rev-vdW-DF2 gives conversion of surface-bound cyclo[CCH2CH2CHCHCH2CH2CH] to cyclo[CCCH2CH2CHCHCH2CH2] by O adatoms, with OH* as co-product, on Ru(0001) a d_TS(C-H), breaking bond of 1.45 Å, a forming H-O bond distance at the TS of 1.27 Å, a magnitude of the TS imaginary frequency with the slab atoms held fixed of 1464 cm-1, a net QTAIM charge on the adsorbate in the transition state of -1.35 e and a ΔE_ZPE‡ for the forward reaction of -0.11 eV.

rev-vdW-DF2 gives the surface reaction CCHCHCCHCHCH2CO* + O* ⟶ CCHCHCCHCHCHCO* + OH* on the Rh(211) slab a d_TS(C-H), breaking bond of 1.39 Å, a forming H-O bond distance at the TS of 1.25 Å, a magnitude of the TS imaginary frequency with the slab atoms held fixed of 1499 cm-1, a net QTAIM charge on the adsorbate in the transition state of -1.54 e and a ΔE_ZPE‡ for the forward reaction of -0.17 eV.